| crystal | space group | system | functional | remark | ΔE_sub [eV] |
|---|---|---|---|---|---|
| silver mercuric iodide | P-42m | Al substituting for Hg (AlHg), 1 out of 4 | MACE-MPA-0 (machine-learned potential) | - | -0.76 |
| alpha-germanium(II) telluride | - | In substituting for Ge (InGe), 1 out of 27 | AM05 | doubtful: it includes the strain energy of another functional's geometry | -0.23 |
| Y-Pt-Au-Zn compound Y3Pt2AuZn3 | P31m | Ni substituting for Pt (NiPt), 1 out of 6 | r2SCAN+rVV10 | - | 1.91 |
| CsCl-type CoSi | Pm-3m | Nb substituting for Co, 1 in 16 | r2SCAN | doubtful | 1.21 |
| Cd3Zn2S2Se3 | Cm | As substituting for Se (AsSe) (next to 1 Cd and 3 Zn), 1 out of 9 | PBEsol | - | 1.94 |
| ordered Sn0.125Ge0.4375Si0.4375 | Pm | Sb substituting for Sn (SbSn) (next to 3 Ge and 1 Si), 1 out of 4 | BEEF-vdW | - | 0.38 |
| CaBe2Ge2-type ThCo2P2 | - | As substituting for P (AsP) (4-fold site), 1 out of 12 | SevenNet-0 (machine-learned potential) | - | 0.69 |
| Hg6SSe5 | P1 | I substituting for Se (ISe) (site 5 of 5), 1 out of 10 | r2SCAN | - | 0.09 |
| Nb-Rh compound NbRh | Pmma | Ni substituting for Rh (NiRh) (site 2 of 2), 1 out of 12 | r2SCAN | - | 0.68 |
| zinc-blende ZnS | F-43m | Si substituting for S (SiS), 1 out of 16 | PET-OMat-S (machine-learned potential) | - | 4.35 |
| Sc3SiS2 | C2/m | In substituting for Sc (site 1 of 2), 1 in 15 | HSE06 | - | 3.59 |
| Ti4Rh3Co | P4/mmm | Zr substituting for Ti (13-fold site), 1 in 16 | r2SCAN | - | 0.44 |
| Pb6Se5Te | Pmmm | S substituting for Se (SSe) (site 2 of 3), 1 out of 20 | r2SCAN | - | 0.07 |
| 2H-NbSe2 | P63/mmc | Bi substituting for Se, 1 in 36 | BEEF-vdW | doubtful: it includes the strain energy of another functional's geometry | 1.67 |
| ScHfN2 (scandium hafnium nitride) | P4/mmm | Pb substituting for Hf (PbHf), 1 out of 8 | HSE06 | - | 7.58 |
| NaAg2PS4 | I-42m | As substituting for P (AsP), 1 out of 4 | PBEsol | - | 1.02 |